Simulation summary

crystal	space group	system	theory	remark	phonon frequency at 50% cumulative lattice thermal conductivity [THz]	phonon mean free path at 50% cumulative thermal conductivity [nm]
3C-CSi	-	P interstitial (P(i)), charge +1, no free-carrier scattering, 1e20 defects/cm³, 300 K, relaxation-time approximation	HSE06 (partly with r2SCAN force constants) + T-matrix and Boltzmann transport	the same calculation in r2SCAN missed its lab check on dopants that give free carriers; the defect's scattering is probably a little low; may not be converged in the phonon mesh; from a small supercell, whose images affect the defect strongly	1.9	2900
monoclinic HfO2	P21/c	interstitial P, charge +3, no free-carrier scattering, 1e20 defects/cm³, 300 K, relaxation-time approximation	r2SCAN + T-matrix and Boltzmann transport	this method missed its lab check on dopants that give free carriers; the defect's scattering is probably a little low; the host's anharmonic force constants fit less well than usual	2.0	42
zinc-blende InAs	F-43m	Mo on In's site, charge +1, 2 unpaired electrons, no free-carrier scattering, 1e20 defects/cm³, 300 K, relaxation-time approximation	HSE06 (partly with r2SCAN force constants) + T-matrix and Boltzmann transport	the same calculation in r2SCAN missed its lab check on dopants that give free carriers; the defect's scattering is probably a little low; leaves out scattering by the defect's spin or reorientation	1.0	450
sphalerite SeZn	-	P atom occupying a Se lattice site (PSe), charge -1, no free-carrier scattering, 1e20 defects/cm³, 300 K, relaxation-time approximation	PBEsol (partly with r2SCAN force constants) + T-matrix and Boltzmann transport	the same calculation in r2SCAN missed its lab check on dopants that give free carriers; the defect's scattering is probably a little low	1.2	190
bixbyite In2O3	Ia-3, no. 206	La atom occupying an In lattice site (LaIn), C2-symmetric In site, charge +2, no free-carrier scattering, 1e20 defects/cm³, 300 K, relaxation-time approximation	HSE06 (partly with r2SCAN force constants) + T-matrix and Boltzmann transport	the same calculation in r2SCAN missed its lab check on dopants that give free carriers; the defect's scattering is probably a little low	1.2	140